Task: estimate the GGA-PBEsol result for intermetallic MgAu4Zn2Al (space group R-3m, no. 166).
Answer: atomic volume 16 Å^3/atom

Task: estimate the B3PW91 result for a neutral In-on-P antisite (site 1 of 7) in In3Ga5P7As (space group Pmm2) (32-atom cell).
Answer: computed widest gap in the density of states around EF 0.375 eV, computed HOMO-LUMO energy gap ΔEHL 0.000 eV and maximum site-projected spin moment 0.000 μB

Q: What does OFR2 give for a neutral nitrogen monovacancy (next to 1 Mo and 3 Nb) in niobium molybdenum aluminum nitride (Nb2MoAl3N6) (space group P3m1, no. 156) (pure-element reservoirs, 48-atom supercell) (remark: doubtful: it includes the strain energy of another functional's geometry)?
A: The energy of formation is 1.3 eV.

Q: What does HSE give for Y substituting for Sr in SrSnO3 (space group Imma) (1 in 6) (remark: doubtful: it includes the strain energy of another functional's geometry)?
A: The substitutional energy is -0.2 eV.

Task: estimate the HSE result for BaIn2O4 (space group P21/m).
Answer: lowest photon energy hν with α ≥ 10 μm⁻¹ 4.830 eV, spectral reflectance at 589 nm 9.431 %, n(589 nm) 1.886, extinction coefficient at 589 nm 0.000, n(193 nm) 2.226 and extinction coefficient at 193 nm 0.469

Q: What does HISS give for a (0 1 0) slab of AgH3NBr (space group P2_1/m, no. 11) (t_film = 14.8 Å)?
A: The computed bandgap is 4.3 eV.

Task: estimate the r²SCAN+D4 result for the (110) surface of MgZnS2 (space group I-42d) (9.8 Å film).
Answer: electron affinity 3.0 eV

Q: What does GGA-PBEsol give for Rb2Pt4SeS5 (space group Cm) (remark: doubtful: two programs disagree under PBEsol)?
A: The harmonic mean of the directional hole effective masses is 2.044 m_e.